At the DFT-PBE level, IrNi₃Si₄ in Pm, monoclinic (+1% biaxial strain parallel to (100)) shows a d_max from Ir to its first coordination shell of 2.854 Å and a strain perpendicular to the (100) plane of -0.984 %.